Computed values

glassy Al$_{3}$O$_{3}$N, reaction Al-N + H2 → Al-H + H-N of one molecule with one Al-N bond, one typical bond, r(Al–N) = 1.85 Å, CN(attacked Al) = 2 O + 2 N, CN(leaving N) = 4 Al, θ at N = 85°, 107°, 125° relative to the bond by PBE0-D3(BJ) on r2SCAN+rVV10 geometries (remark: a learned potential made the glass) -> calculated band gap at Γ of the host cell before the molecule is added 5.35 eV, calculated Γ-point band gap of the supercell in the pre-reaction complex 5.53 eV
glassy Nb$_{2}$O$_{5}$, reaction Nb-O + CH3OH → Nb-OCH3 + H-O of one molecule with one Nb-O bond, attack on Nb bonded to 5 O, cleaving one typical 1.83 Å bond to O that bridges 2 Nb at 136° by PBE0-D3(BJ) on r2SCAN+rVV10 geometries (remark: a learned potential made the glass) -> calculated band gap at Γ of the host cell before the molecule is added 5.09 eV, calculated Γ-point band gap of the supercell in the pre-reaction complex 4.99 eV
glassy ZrO$_{2}$, reaction Zr-O + H2S → Zr-SH + H-O of one molecule with one Zr-O bond, bond selected as typical, Zr–O distance 2.13 Å, first shell of 7 O for the attacked Zr and 3 Zr for the leaving O, Zr–O–Zr angles involving the bond 123°, 127° by r2SCAN+rVV10 (remark: a learned potential made the glass) -> calculated band gap at Γ of the host cell before the molecule is added 4.07 eV
amorphous Zn2SiO4, reaction Si-O + HCl → Si-Cl + H-O of one molecule with one Si-O bond, at one 1.65 Å bond picked for a low transition state, with the attacked Si bonded to 4 O, and the leaving O to 1 Si and 3 Zn at angles of 89°, 121° and 123° to the bond by PBE0-D3(BJ) on r2SCAN+rVV10 geometries (remark: a learned potential made the glass) -> calculated band gap at Γ of the host cell before the molecule is added 4.85 eV
glassy As$_{2}$Se$_{3}$, reaction As-Se + NH3 → As-NH2 + H-Se of one molecule with one As-Se bond, attack on As bonded to 3 Se, cleaving one typical 2.5 Å bond to Se that bridges 2 As at 88° by r2SCAN+rVV10 (remark: a learned potential made the glass; the attacked bond doesn't fully break) -> calculated supercell bandgap at the Γ point in the transition state 1.36 eV, calculated Γ–Γ gap of the periodic cell in the product configuration 1.40 eV
Si$_{32}$C$_{16}$O$_{48}$H$_{32}$ supercell representing OSG (SiCOH) with one CH$_{2}$ bridge per three oxygen bridges, reaction Si-C + H2S → Si-SH + H-C of one molecule with one Si-C bond, representative scissile bond of 1.85 Å, attacked Si center bearing 2 O and 2 C, departing C bearing 2 H and 2 Si, angled 110°, 110° and 111° from that bond by PBE0-D3(BJ) on r2SCAN+rVV10 geometries (remark: the glass is a bond-switching model) -> calculated band gap at Γ of the host cell before the molecule is added 7.17 eV, calculated Γ-point band gap of the supercell in the pre-reaction complex 7.12 eV, calculated supercell bandgap at the Γ point in the transition state 5.63 eV, calculated Γ–Γ gap of the periodic cell in the product configuration 6.61 eV
glassy HfAl$_{2}$O$_{5}$, reaction Hf-O + H2 → Hf-H + H-O of one molecule with one Hf-O bond, at one 2.07 Å Hf–O bond chosen for a low-energy product, with the attacked Hf bonded to 7 O and the leaving O bonded to 2 Al and 1 Hf at 103° and 104° to the bond by PBE0-D3(BJ) on r2SCAN+rVV10 geometries (remark: a learned potential made the glass) -> calculated band gap at Γ of the host cell before the molecule is added 6.57 eV, calculated Γ-point band gap of the supercell in the pre-reaction complex 6.67 eV
Si$_{27}$C$_{18}$O$_{45}$H$_{54}$ model of porous organosilicate glass (SiCOH) with two methyls for every three silicon atoms, reaction Si-O + CH3OH → Si-OCH3 + H-O of one molecule with one Si-O bond, a single typical 1.62 Å bond between the attacked Si (bound to 3 O, 1 C) and the leaving O (bound to 2 Si, bond angle 150°) by PBE0-D3(BJ) on r2SCAN+rVV10 geometries (remark: the glass is a bond-switching model) -> calculated band gap at Γ of the host cell before the molecule is added 7.70 eV, calculated Γ-point band gap of the supercell in the pre-reaction complex 7.17 eV, calculated supercell bandgap at the Γ point in the transition state 6.96 eV, calculated Γ–Γ gap of the periodic cell in the product configuration 7.57 eV
amorphous GeSe2, reaction Ge-Se + HF → Ge-F + H-Se of one molecule with one Ge-Se bond, at one 2.4 Å bond picked for a low product, with the attacked Ge bonded to 4 Se, and the leaving Se to 2 Ge at an angle of 79° to the bond by r2SCAN+rVV10 (remark: a learned potential made the glass; the highest of 2 saddles) -> calculated supercell bandgap at the Γ point in the transition state 1.12 eV
glassy Si$_{4}$O$_{5}$N$_{2}$, reaction Si-N + H2 → Si-H + H-N of one molecule with one Si-N bond, one site selected as typical, initial bond length 1.73 Å, attacked Si linked to 2 O and 2 N, leaving-group N to 3 Si at 131° and 131° to the bond being broken by r2SCAN+rVV10 (remark: a learned potential made the glass) -> calculated band gap at Γ of the host cell before the molecule is added 4.25 eV, calculated Γ-point band gap of the supercell in the pre-reaction complex 4.32 eV
phosphosilicate glass (PSG) with P:Si = 1:8 (Si$_{32}$P$_{4}$O$_{74}$ model), reaction P-O + CH3OH → P-OCH3 + H-O of one molecule with one P-O bond, at one 1.58 Å bond between the attacked P (bonded to 4 O) and the leaving O (bonded to 1 P and 1 Si, bond angle 137°), selected for its low transition state by r2SCAN+rVV10 (remark: the glass is a bond-switching model) -> calculated band gap at Γ of the host cell before the molecule is added 5.94 eV, calculated Γ-point band gap of the supercell in the pre-reaction complex 4.88 eV, calculated Γ–Γ gap of the periodic cell in the product configuration 6.04 eV
amorphous Na2Si2O5, reaction Si-O + HF → Si-F + H-O of one molecule with one Si-O bond, at one 1.57 Å bond picked for a low transition state, with the attacked Si bonded to 4 O, and the leaving O to 1 Si and 3 Na at angles of 99°, 101° and 116° to the bond by PBE0-D3(BJ) on r2SCAN+rVV10 geometries (remark: a learned potential made the glass) -> calculated band gap at Γ of the host cell before the molecule is added 6.20 eV
glassy HfSiO$_{4}$, reaction Si-O + NH3 → Si-NH2 + H-O of one molecule with one Si-O bond, at one 1.59 Å bond selected for low product energy, attacked Si coordinated by 4 O, leaving O by 1 Si and 1 Hf, Si–O–Hf angle 103° by PBE0-D3(BJ) on r2SCAN+rVV10 geometries (remark: a learned potential made the glass; the highest of 2 saddles) -> calculated supercell bandgap at the Γ point in the transition state 6.12 eV
glassy ZrSiO$_{4}$, reaction Si-O + NH3 → Si-NH2 + H-O of one molecule with one Si-O bond, for one 1.67 Å Si–O bond chosen for a low-energy transition state, attacked Si bonded to 4 O, leaving O bonded to 1 Si and 2 Zr at 98° and 105° to that bond by PBE0-D3(BJ) on r2SCAN+rVV10 geometries (remark: a learned potential made the glass) -> calculated band gap at Γ of the host cell before the molecule is added 6.26 eV, calculated Γ-point band gap of the supercell in the pre-reaction complex 6.12 eV, calculated Γ–Γ gap of the periodic cell in the product configuration 6.28 eV
glassy TiO$_{2}$, reaction Ti-O + HCl → Ti-Cl + H-O of one molecule with one Ti-O bond, bond selected as typical, Ti–O distance 2.02 Å, first shell of 6 O for the attacked Ti and 3 Ti for the leaving O, Ti–O–Ti angles involving the bond 101°, 138° by PBE0-D3(BJ) on r2SCAN+rVV10 geometries (remark: a learned potential made the glass) -> calculated band gap at Γ of the host cell before the molecule is added 4.96 eV
H$_{12}$Si$_{108}$ model of a-Si:H with 10% H, reaction Si-H + CH3OH → Si-OCH3 + H2 of one molecule with one Si-H bond, cleaving one typical 1.5 Å bond, attacked Si center with r_Si–H = 1.50 Å and r_Si–Si = 2.38/2.39/2.41 Å, leaving H coordinated by 1 Si by PBE0-D3(BJ) on r2SCAN+rVV10 geometries (remark: a learned potential made the glass) -> calculated band gap at Γ of the host cell before the molecule is added 2.23 eV, calculated Γ-point band gap of the supercell in the pre-reaction complex 2.23 eV, calculated supercell bandgap at the Γ point in the transition state 2.29 eV, calculated Γ–Γ gap of the periodic cell in the product configuration 2.25 eV